Computed values

Crystal & Case & Functional & B-F distance (bond that the reaction forms) [Å] & B-F Mayer bond order (bond that the reaction forms) \\
\hline
the transition state of the gas-phase ligand exchange PtF6 + BCl3 → PtClF5 + BCl2F & triplet path, step 2 of 2 & ωB97X-D3(BJ) & 1.35 & 1.03 \\
prereaction complex for the ligand exchange SiH$_3$F(g) + BH$_3$(g) → SiH$_4$(g) + BH$_2$F(g) & spin-zero state & ωB97X-D3(BJ) & 3.28 & 0.00 \\